Simulation summary

AM05 gives BiIn$_{2}$S$_{4}$Sb (No. 10) a near-Fermi-level density of states (DOS, window half-width ≈ 0.4 eV) of 0.167 states/eV per atom.
DFT-r2SCAN gives Sr6Zn5Al (Cmmm) a volume per atom of 29.7 Å³/atom.
DFT-PBEsol predicts that AgS$_{2}$Y (No. 156) has a lowest optical phonon frequency at Γ (imaginary shown as negative) of 66.15 cm-1.
DFT (LDA) predicts that In$_{2}$Sc$_{3}$Se$_{6}$(010) surface (No. 12) (thickness t = 5.8 Å) (remark: doubtful) has a workfunction of 5.04 eV.
DFT-r2SCAN gives a neutral Al vacancy (VAl) (site 3 of 3) in Ag$_{3}$Al$_{3}$Co (No. 160) (28 atoms per supercell, pure elements as reference) (remark: doubtful) a formation energy of 0.84 eV.
DFT-HSE06 predicts that KTbS2 (R-3m) has a magnetization M of 1.50 μB per atom.
DFT-r2SCAN gives a neutral P vacancy (VP) in BaLiP (No. 187) (54 atoms per supercell, pure elements as reference) a formation energy of 4.04 eV.
DFT-r2SCAN gives Ca3InO (Pm-3m) a near-Fermi-level density of states (DOS, window half-width ≈ 0.4 eV) of 0.506 states/eV per atom.
BLYP gives a neutral Zn vacancy (VZn) (site 2 of 4) in IrMg$_{3}$Zn$_{8}$ (No. 8) (supercell of 36 atoms) a near-Fermi-level density of states (DOS, window half-width ≈ 0.4 eV) of 0.219 states/eV per atom.
DFT-r2SCAN predicts that Co$_{2}$CuNi$_{2}$Ru$_{2}$ (No. 6) has a magnetization M of 0.96 μB per atom.
DFT-PBEsol predicts that Fe$_{2}$Mn(001) surface (No. 69) (thickness t = 11.9 Å) has a near-Fermi-level density of states (DOS, window half-width ≈ 0.2 eV) of 1.250 states/eV per atom, a spin polarization ratio near the Fermi energy of 32.88 % and a largest atomic spin magnetic moment of 2.204 μ_B.
revTPSS gives Mo on the Ru site (MoRu) in Al$_{3}$Ru$_{2}$ (No. 139) (substitution level 1/10) (remark: doubtful: it includes the strain energy of another functional's geometry) a substitution energy E$_{sub}$ of 1.83 eV.
r2SCAN+D3(BJ) gives H substituting for O (site 1 of 4) in TaVO5 (Pnma) (1 in 20) a substitution energy E$_{sub}$ of 4.47 eV.
DFT-PBEsol gives Ge$_{4}$MoV (No. 67) a formation energy of -0.24 eV per atom.
PBEsol+SOC predicts that AuIn$_{3}$ (No. 225) (remark: doubtful: it includes the strain energy of another functional's geometry) has an enthalpy of mixing ΔH$_{mix}$ with respect to pure Im-3m gold and Im-3m indium of -6.692 meV atom⁻¹.
DFT-r2SCAN predicts that KNaSe$_{2}$Zn(001) surface (No. 15) (thickness t = 10.8 Å) has a computed band gap of 2.49 eV.
PBEsol0 gives Mg$_{6}$S$_{5}$Se (No. 21) a computed band gap of 4.82 eV.
DFT (LDA) predicts that Co$_{6}$Si$_{4}$Zr (No. 187) has a near-Fermi-level density of states (DOS, window half-width ≈ 0.4 eV) of 0.656 states/eV per atom.
r2SCAN+D3(BJ) predicts that Cu on the Si site (CuSi) in orthorhombic S$_{2}$Si (No. 72) (substitution level 1/12) has a substitution energy E$_{sub}$ of 4.17 eV.
MACE-MPA-0 (machine-learned potential) gives Ag$_{3}$AuO$_{4}$ (No. 2) an enthalpy of mixing ΔH$_{mix}$ from the C2/c end members AuO and AgO of 4.125 meV atom⁻¹.
DFT-HSE06 gives a neutral Se-on-Pd antisite in PdCu2Se4 (Imma) (28-atom cell) a near-Fermi-level density of states (DOS, window half-width ≈ 0.4 eV) of 0.470 states/eV per atom.
optB88-vdW predicts that a neutral I vacancy (VI) (site 1 of 2) in I$_{6}$In$_{2}$NaY (No. 146) (30 atoms per supercell, pure elements as reference) (remark: doubtful: it includes the strain energy of another functional's geometry) has a formation energy of 3.64 eV.
DFT-PBEsol predicts that La$_{3}$NSeTe(010) surface (No. 11) (thickness t = 8.4 Å) has a workfunction of 2.78 eV.
WC predicts that Au$_{2}$BaGa$_{2}$(100) surface (No. 139) (thickness t = 6.8 Å) has a computed band gap of 0.00 eV.
DFT (LDA) predicts that Se on the Sb site (SeSb) (next to 4 In and 2 Sb) in Ga$_{3}$In$_{2}$Sb$_{5}$ (No. 22) (substitution level 1/15) (remark: doubtful: it includes the strain energy of another functional's geometry) has a substitution energy E$_{sub}$ of -0.59 eV.
DFT-PBEsol gives Cs2Rb2ZnBi2 (R-3m) an electron band mass of 0.22 m₀.
DFT-PBEsol gives the (11-20) surface of Ta2V2CN3 (P3m1) (6.2 Å film) a workfunction of 4.38 eV.
DFT-HSE06 gives CoNi$_{3}$Pd (No. 8) (remark: doubtful: it includes the strain energy of another functional's geometry) a formation energy of -0.15 eV per atom.
MACE-MPA-0 (machine-learned potential) predicts that Al$_{3}$Ge$_{4}$InO$_{14}$ (No. 166) has a formation energy of -2.00 eV per atom.
HSEsol gives As substituting for Sb in CsNaCd2Sb2 (P-3m1) (1 in 8) a near-Fermi-level density of states (DOS, window half-width ≈ 0.4 eV) of 0.024 states/eV per atom.
DFT-r2SCAN predicts that Al$_{2}$Co$_{6}$Fe$_{3}$In (No. 71) has a formation energy of -0.25 eV per atom.
DFT-PBEsol predicts that Al$_{2}$MgS$_{3}$Se (No. 8) has a bulk modulus K of 43 GPa.